Calculated properties

Within HSE06 (partly with r2SCAN force constants) + T-matrix and Boltzmann transport, interstitial Zn (Zn$_\text{i}$) in 4H-SiC (4H, charge q = 0, isotropic average) (remark: the same calculation in r2SCAN missed its lab check; rough, as it's largely extrapolated to long waves; from a small supercell, whose images affect the defect strongly) is found to have a κ$_{ph}$ (T = 300 K, n$_{def}$ = 1 × 10²¹ cm⁻³) of 58.9 W m⁻¹ K⁻¹. Pb at the Ga position (PbGa) in rhombohedral ZnInGaO$_4$ in R3m, No. 160 (ordered structure, charge state +1, phonon-carrier scattering neglected, directionally averaged) was studied in r2SCAN + T-matrix and Boltzmann transport (remark: this method missed its lab check on dopants that give free carriers; the defect's scattering is probably a little low; the real, disordered material conducts heat much less well), where its lattice thermal conductivity at 300 K for a defect concentration of 1 × 10¹⁷ cm⁻³ equals 24.0 W m⁻¹ K⁻¹, its κ$_{lat}$(300 K) at a defect concentration of 1×10¹⁸ cm⁻³ equals 23.9 W m⁻¹ K⁻¹, its k$_L$ (300 K, defect conc. 1e19 cm⁻³) equals 22.9 W m⁻¹ K⁻¹, its 300 K lattice thermal conductivity at a defect density of 1E20 cm-3 equals 18.1 W m⁻¹ K⁻¹ and its κ$_{ph}$ (T = 300 K, n$_{def}$ = 1 × 10²¹ cm⁻³) equals 9.89 W m⁻¹ K⁻¹.